* orthorhombic AgAl3 [Pmmn]: r2SCAN meta-GGA unit-cell edge length a 2.900 Å, unit-cell edge length b 3.988 Å, lattice parameter c 11.17 Å, calculated density 4.855 g/cm^3, mean NN distance 2.762 Å, closest atom–atom distance 2.744 Å